Calculated properties

## monoclinic HfO2 (P2_1/c, #14), molybdenum incorporated on the hafnium sublattice, net spin moment: 1 μB for charge +1, 2 μB for charge 0
DD-r2SCAN results
remark: such values missed their lab check
full width at half maximum of the emission band at 0 K for electron capture at charge +1: 0.58 eV

## Si-I, divacancy (V2), net spin moment: 0 μB for charge 0, 1 μB for charge -1
DFT-r2SCAN results
remark: may be a broken-symmetry spin state; the spin is unsure; such values missed their lab check
full width at half maximum of the emission band at 0 K for electron capture at charge 0: 0.09 eV
FWHM at 0 K of the luminescence from hole capture by a centre of charge -1: 0.09 eV

## β-Si3N4 (P63/m), C on Si's site next to interstitial H, net spin 1 μB at charge 0 and 0 μB at charge -1, in a metastable form at charge 0
DFT-r2SCAN results
remark: it has rearranged away from the named sites; one charge is never the lowest (negative U); such values missed their lab check
full width at half maximum of the emission band at 0 K for electron capture at charge 0: 0.66 eV

## 4H-SiC, platinum interstitial, net spin moment: 1 μB for charge +1, 0 μB for charge 0
DFT-HSE06 results
remark: such values missed their lab check
full width at half maximum of the emission band at 0 K for electron capture at charge +1: 0.41 eV
FWHM at 0 K of the luminescence from hole capture by a centre of charge 0: 0.31 eV